intermetallic CaIrAlSn (No. 36), at 2 gigapascals | r2SCAN meta-GGA | DOS near EF (about ±0.2 eV): 0.427 states/eV per atom
intermetallic VPt (No. 129) | PET-OMat-S (machine-learned potential) | enthalpy of formation: -0.41 eV per atom